{"formula": "Mo", "sg": "Im-3m", "case": "Sc on Mo's site", "xc": "RPBE", "remark": "the same calculation in PBEsol missed its lab check", "trace of the relaxation volume tensor [Å³]": 3.3, "biaxial strain coefficient of the formation energy, (110) plane, tensile strain positive [meV/%]": -56, "strain derivative of the defect formation energy under uniaxial tension along [100] [meV/%]": -25}
{"formula": "alpha-Si3N4", "case": "substitutional rhenium on the silicon site, at the 6c position, 4 × N at ⟨d⟩ = 1.74 Å, Δμ = 0 for every species exchanged, relative to its elemental phase", "xc": "DFT-HSE06", "remark": "a hybrid suits this metal reservoir poorly; not checked against measurements", "defect formation energy at mid-gap [eV]": 5.64, "most stable charge state with the Fermi level at midgap [e]": 0.00, "charge-state +2 formation energy (EF at the VB maximum) [eV]": 2.69, "charge-state +1 formation energy (EF at the VB maximum) [eV]": 3.22, "charge-state 0 formation energy (EF at the VB maximum) [eV]": 5.64, "charge-state -1 formation energy (EF at the VB maximum) [eV]": 9.24}
{"formula": "the gas-phase dissociation ZnH(OEt)⁺ → Zn(OEt) + H⁺", "xc": "ωB97M-V//ωB97X-D3(BJ)", "remark": "not checked against measurements", "energy of dissociation at 0 K [eV]": 7.85}
{"formula": "GaN (P63mc) with Se on 2.08% of the N sites (9.2×10²⁰ cm⁻³)", "case": "periodic array of neutral dopants, at the undoped r2SCAN lattice, no spin-orbit coupling", "xc": "LAK on r2SCAN geometries", "remark": "not checked against measurements", "Ω_cell × rms electron–dopant matrix element Mkk′ for k and k′ 0.61 Å⁻¹ apart at 1.21 eV from the band edge [eV Å³]": 54}
{"formula": "reaction C2H4* → 2 CH2* on Mo/Si-terminated tetragonal MoSi2(110)", "xc": "harmonic transition-state theory on rev-vdW-DF2", "remark": "this method missed its lab check on barriers", "log10 kf(200 °C) in s⁻¹": -1.7, "log10 kf(300 °C) in s⁻¹": 1.1, "log10 kf(400 °C) in s⁻¹": 3.0, "log10(k_rev/s⁻¹) at 300 °C, per site at unit coverages": 0.2, "reactive sticking coefficient at 300 °C (log10)": -5.5}
{"formula": "gaseous GaC5H15N2, the monomer of Ga2(NMe2)4(Me)2", "case": "from the crystal with space group P21/c, 4 formula units per primitive cell, an ordered model of a disordered crystal", "xc": "rev-vdW-DF2", "dipole moment μ [D]": 0.23}
{"formula": "Si(GeH3)(OH)2-GeH3 + HF2⁻ + NH4⁺ reaction (aqueous, Si-Ge cleavage, SiGe cluster model)", "case": "with 3 extra water molecules treated explicitly, 1 mol L⁻¹ preassembled etchant, via an associative pathway", "xc": "ωB97M-V/C-PCM//B3LYP-D4", "remark": "this method missed its lab check; ωB97M-V's barriers for Ge and SiGe are far above those from measured etch rates", "maximum Gibbs energy rise from the reactants or any minimum to a later transition state at 25 °C [kJ mol⁻¹]": 48.7, "log10 of the per-bond transition state theory rate in s⁻¹ at 25 °C with 1 M preformed etchant complex": 4.3}
{"formula": "TS for inward diffusion of H at Si-terminated CoSi2(111)", "case": "the most weakly bound atom of an adsorbed layer of 10.1 H atoms/nm² (5 per cell), with the others left on the surface, between its most stable site up to 2.58 Å deep and that 2.58 to 5.16 Å deep", "xc": "rev-vdW-DF2", "largest atomic displacement in the host lattice caused by all the cell's hydrogen atoms together [Å]": 0.36, "lattice distortion energy of the host per cell, induced by all H atoms together [eV]": 1.18}
{"formula": "fluorinated β-Ga2O3(010), with 11.6 F per nm²", "case": "ligand transfer F* + Ga(CH3)3 → CH3* + GaF(CH3)2, which hands CH3 to a top Ga atom (originally bonded to 3 F and 2 O), 1.37 nm² cell", "xc": "r2SCAN+rVV10", "remark": "a ligand has nearly transferred in the adsorbed state; the surface is metastable, as it has a lower form", "zero-point correction to the adsorption energy before reaction [eV]": 0.01}
{"formula": "CH3CHNCH3(ads) → CH3CNCH3(ads) + H(ads) on Al-terminated RuAl(100)", "xc": "optB88-vdW//rev-vdW-DF2", "remark": "the same calculation in rev-vdW-DF2 missed its lab check", "energy barrier for the surface reaction from the adsorbed initial state [eV]": 0.43, "saddle-point energy with respect to the gaseous reactant [eV]": -1.10}
{"formula": "HBr/Si(100) at a coverage of 0.8 HBr per nm², starting from the clean p(2×2) buckled-dimer surface", "case": "reaction HBr(g) → HBr(surface, split or whole), lateral cell area of 1.18 nm²", "xc": "r2SCAN+rVV10", "remark": "this method missed its lab check on metals", "mean reaction energy between zero coverage and this coverage [eV]": -3.00}
{"formula": "InAl7N8", "sg": "Cm", "case": "Ir on Al's site, an ordered alloy, on the 4b site with 4 N neighbours at a mean 1.90 Å", "xc": "r2SCAN with HSE06 band edges", "ZPL energy for electron capture by the +1 charge state [eV]": 2.31, "dFC (electron capture, initial charge state +1) [eV]": 0.59, "average phonon energy for electron capture in charge state +1 [meV]": 82, "lower bound on the Huang–Rhys factor S for electron capture in charge state +1": 7.3, "classical barrier for electron capture by multiphonon emission at a center of charge +1 [eV]": 1.23, "emission linewidth at 300 K for electron capture by the +1 charge state [eV]": 0.54}
{"formula": "gas-phase dissociation Ga(vinyl)2 → Ga(vinyl) + C2H3", "xc": "ωB97M-V//ωB97X-D3(BJ)", "remark": "not checked against measurements", "bond dissociation energy (BDE) at 0 K [eV]": 1.70}
{"formula": "amorphous SiBCN with 8% H (modelled as Si28B24N54C8H10)", "case": "one Ne atom, at one cell's bottleneck, in a ring of 8 Si, 3 B and 11 N atoms, centred 1.97 Å from the nearest atom of the undisturbed glass, closest contact Ne to H 2.06 Å, at the transition state", "xc": "r2SCAN+rVV10", "remark": "the glass is a bond-switching model", "net Bader charge of the neon atom [e]": -0.04, "maximum displacement magnitude among the glass matrix atoms [Å]": 0.17, "glass strain energy [eV]": 0.07}
{"formula": "step HI(ad) + O(ad) → OH(ad) + I(ad) on the Si termination of PtSi(011) (axis convention b < a < c)", "xc": "optB88-vdW//rev-vdW-DF2", "remark": "the same calculation in rev-vdW-DF2 missed its lab check; the surface itself rearranges", "ETS − EIS, with the reactants adsorbed separately as the initial state [eV]": 0.00}
{"formula": "hydroxylated α-cristobalite SiO2(101) (single silanols, 4.9 OH/nm²)", "case": "C atom (in C10H29N4Ta; bonded to N and 3 C) of reacted Ta(NtBu)(NMe2)3 (turned into C10H29N4Ta (with H2 from the slab, on O)), surface concentration Γ = 0.61 nm⁻²", "xc": "r2SCAN+rVV10", "remark": "other products may be lower", "d(C–N) [Å]": 1.45, "C-C bond distance [Å]": 1.53, "vertical position with respect to the top non-H surface atom prior to adsorption [Å]": 3.1}